Simulation summary

Task: estimate the optB88-vdW//r2SCAN+rVV10 result for the reaction HexSH → C6H13S* + H* (by S-H scission; HexSH = hexanethiol) on clean Mo(110) (1.12 nm² cell) (remark: not checked against measurements).
Answer: reaction energy from the separated reactants to the adsorbed products -3.64 eV

Q: What does r2SCAN+rVV10//rev-vdW-DF2 give for the reaction AlH2(N(CH3)2)* → AlH2* + N(CH3)2* on Al/Ir-terminated IrAl(110) (remark: this method puts whole depositions too far uphill; a bond is so stretched that an adsorbate may be little more than its pieces)?
A: The surface reaction energy ΔE, each adsorbate in its own cell is 0.82 eV.

Q: What does RPBE//rev-vdW-DF2 give for the reaction B2* → 2 B* on Al-terminated Al3Ta(110) (remark: not checked against measurements)?
A: The surface reaction energy ΔE, each adsorbate in its own cell is 1.69 eV.

Task: estimate the rev-vdW-DF2 result for the reaction MoO2Cl2* + SiH3* → MoO2Cl* + SiH3Cl* on Si-terminated hexagonal MoSi2(10-11) (remark: this method puts whole depositions too far uphill).
Answer: surface reaction energy ΔE, each adsorbate in its own cell 0.52 eV

Task: estimate the r2SCAN+rVV10//rev-vdW-DF2 result for the bond-breaking step that turns adsorbed AlH2(CH3) into adsorbed AlH(CH3) plus hydrogen adatom on Al/Ni-terminated NiAl(110) (remark: this method puts whole depositions too far uphill).
Answer: surface reaction energy ΔE, each adsorbate in its own cell -0.31 eV

Q: What does r2SCAN+rVV10//rev-vdW-DF2 give for the reaction AlH2(acac)* → AlH2* + acac* on Rh(111) (acac: acetylacetonate) (remark: this method puts whole depositions too far uphill; a bond is so stretched that an adsorbate may be little more than its pieces; the slab's lower magnetic state isn't used)?
A: The surface reaction energy ΔE, each adsorbate in its own cell is 0.75 eV.

Task: estimate the rev-vdW-DF2 result for the reaction RuCl2(CO)3* → RuCl(CO)3* + Cl* on Ru(0001) (remark: this method puts whole depositions too far uphill).
Answer: surface reaction energy ΔE, each adsorbate in its own cell -0.90 eV

Task: estimate the HSE06-D3(BJ)//r2SCAN+rVV10 result for the reaction [CH3O3S]* + MoCl5 → Cl* + [CH3O3S]MoCl4 at a full inhibitor layer of methanesulfonic acid (bound by MeSO3H + OH* → CH3SO3* + H2O; 3.6 per nm²) on amorphous Al2O3 surface bearing 7.2 OH groups per nm² (1.11 nm² cell) (remark: not checked against measurements; one patch of a glass that a learned potential made; the slab has a lower form).
Answer: reaction energy between isolated reactants and isolated products 0.87 eV

Q: What does ωB97M-V//r2SCAN+rVV10 give for the reaction Zr(NMe2)4 → ZrC8H24N4* (in which the surface's N-Si bond parts; Zr(NMe2)4 = tetrakis(dimethylamido)zirconium) on amorphous Si3N4 with surface densities of 4.3 NH2 and 4.3 NH per nm² (1.16 nm² cell) (remark: not checked against measurements; its edge-sharing tetrahedra may be unusually reactive; one patch of a glass that a learned potential made; other bonds change too; the slab has a lower form)?
A: The energy of the adsorbed products relative to the separated reactants, with surface annealing is -2.04 eV.

Task: estimate the RPBE//rev-vdW-DF2 result for the elementary step Mo(NH)Br3* → Mo(NH)Br2* + Br* on β-Mo2N(001) (Mo/N termination) (remark: this method puts whole depositions too far uphill; the program warned about an electronic state).
Answer: surface reaction energy ΔE, each adsorbate in its own cell 0.14 eV

Q: What does RPBE//rev-vdW-DF2 give for the elementary step CH3CHC* → CH2CHC* + H* on the Al-terminated (110) surface of γ-TiAl (remark: not checked against measurements)?
A: The surface reaction energy ΔE, each adsorbate in its own cell is 0.09 eV.

Task: estimate the r2SCAN+rVV10//rev-vdW-DF2 result for the decomposition of surface-bound OC(O)CC(O)CF2O to surface-bound CF2C(O)CC(O)O and oxygen adatom on Cu(111) (remark: not checked against measurements).
Answer: surface reaction energy ΔE, each adsorbate in its own cell 1.24 eV

Q: What does HSE06-D3(BJ)//r2SCAN+rVV10 give for the reaction BuSH → SBu* + H* (by S-H scission, opening one of the surface's Si-Si bonds; BuSH = butanethiol) on Si(100)-(2×1) with one Si–OH and one Si–H per dimer and all Si–OH sites along the same edge of the row (1.18 nm² cell) (remark: not checked against measurements)?
A: The energy of the adsorbed products relative to the separated reactants, with surface annealing is -0.45 eV.

Q: What does r2SCAN+rVV10 give for the reaction SiH4 → SiH3* + H* (opening one of the surface's Si-Ge bonds) on 2×1 reconstruction of the Si0.5Ge0.5 (100) surface terminated with one hydrogen per dimerized atom (1.22 nm² cell) (remark: not checked against measurements; one random arrangement of the alloy)?
A: The reaction energy from the separated reactants to the adsorbed products is -0.24 eV.

Task: estimate the HSE06-D3(BJ)//r2SCAN+rVV10 result for the reaction O-H* + O-SiPh(OMe)2* → (O)2SiPh(OMe)* + MeOH (later ligand exchange; following O-H* + SiPh(OMe)3 → O-SiPh(OMe)2* + MeOH; the grafted Si is bonded to one O of the surface) on amorphous SiO2 with 4.1 OH groups per square nanometer (1.45 nm² cell) (remark: not checked against measurements; may be largely strain; one patch of a glass that a learned potential made).
Answer: ΔE to the non-interacting products (reaction energy) 1.49 eV, ΔEr to the adsorbed product state, prior to desorption 1.12 eV and E_des (product) 0.36 eV

Q: What does r2SCAN+rVV10 give for the reaction Cl* + H* → HCl(g) (recombinative desorption) at neighbouring atoms of two dimers in one row (Si-Cl and Si-H) on otherwise hydrogen-covered Si0.75Ge0.25(001)-(2×1) surface (2.41 nm² cell) (remark: not checked against measurements; one random arrangement of the alloy)?
A: The ΔE to the non-interacting products (reaction energy) is 3.19 eV, the ΔEr to the adsorbed product state, prior to desorption is 3.16 eV and the E_des (product) is 0.02 eV.

Q: What does rev-vdW-DF2 give for the reaction Ti(N(CH3)2)2Cp(NH)* → Ti(N(CH3)2)2(Cp)* + NH* on N/Ti-terminated TiN(100) (remark: this method puts whole depositions too far uphill)?
A: The surface reaction energy ΔE, each adsorbate in its own cell is 0.79 eV.

Q: What does RPBE//rev-vdW-DF2 give for CH2CH_ad → C2H2_ad + H_ad on TiSi2(021) (C49 phase, Si termination, axes b > c > a) (remark: not checked against measurements)?
A: The surface reaction energy ΔE, each adsorbate in its own cell is 0.23 eV.

Task: estimate the RPBE//rev-vdW-DF2 result for the reaction WH2Cp2* → WH2(Cp)* + (Cp)* on W(110) (remark: this method puts whole depositions too far uphill).
Answer: surface reaction energy ΔE, each adsorbate in its own cell -0.63 eV

Task: estimate the rev-vdW-DF2 result for the decomposition of surface-bound CH3C(O)O to surface-bound CH3CO and oxygen adatom on Ir(111) (remark: not checked against measurements).
Answer: surface reaction energy ΔE, each adsorbate in its own cell 0.36 eV

Q: What does RPBE//rev-vdW-DF2 give for detachment of NO from surface-bound Ni(NO), with both NO and Ni staying adsorbed, on Ni(111) (remark: this method puts whole depositions too far uphill; a ligand is bound by another atom than usual)?
A: The surface reaction energy ΔE, each adsorbate in its own cell is -0.19 eV.

Task: estimate the RPBE//rev-vdW-DF2 result for the surface reaction cyclo[CH2CHCHCHCH2CHCHCH](ads) → cyclo[CH2CHCHCHCHCHCHCH](ads) + H(ads) on PtSi(011) (Si termination, b < a < c setting) (remark: not checked against measurements).
Answer: surface reaction energy ΔE, each adsorbate in its own cell 0.16 eV

Task: estimate the optB88-vdW//rev-vdW-DF2 result for splitting of chemisorbed CH3CH2CHC into adsorbed CH3CHCHC and a hydrogen adatom on Al-terminated θ-CuAl2(001) (remark: not checked against measurements).
Answer: surface reaction energy ΔE, each adsorbate in its own cell 0.13 eV

Q: What does RPBE//rev-vdW-DF2 give for SiClN(CH3)2(ads) → N(CH3)2(ads) + SiCl(ads) on Si-terminated t-WSi2(112) (remark: not checked against measurements)?
A: The surface reaction energy ΔE, each adsorbate in its own cell is -0.30 eV.

Task: estimate the r2SCAN+rVV10 result for the reaction B-O + H2 → B-H + H-O of one molecule with one B-O bond in borophosphosilicate glass (Si28B6P4O75, B:P:Si = 3:2:14) (at one 1.37 Å bond picked for a low transition state, with the attacked B bonded to 3 O, and the leaving O to 1 B and 1 Si at an angle of 129° to the bond) (remark: this method missed its lab check on reaction energies; the glass is a bond-switching model).
Answer: E(product) − E(empty glass) − E(free molecule) 0.43 eV

Task: estimate the PBE0-D3(BJ) on r2SCAN+rVV10 geometries result for the reaction Si-N + H2O → Si-OH + H-N of one molecule with one Si-N bond in hydrogenated amorphous silicon nitride (SiN:H) with 20% H (modelled as Si44N62H26) (at one 1.79 Å bond picked for a low transition state and for a low product, with the attacked Si bonded to 1 H and 3 N, and the leaving N to 1 H and 2 Si at angles of 109° and 136° to the bond) (remark: the same calculation in r2SCAN+rVV10 missed its lab check on reaction energies; the glass is a bond-switching model; includes a lasting rearrangement of the glass).
Answer: E(product) − E(empty glass) − E(free molecule) -1.59 eV

Q: What does RPBE//r2SCAN+rVV10 give for the reaction SiH3* + H* → SiH2* + H2(g) (elimination from an adsorbed fragment; the group's H leaves with the other site's H) at two bonded surface atoms (Ge-SiH3 and Ge-H) on otherwise hydrogen-terminated Ge(110) surface (1.36 nm² cell) (remark: not checked against measurements)?
A: The reaction energy to separated products at the most favorable site found is 1.32 eV.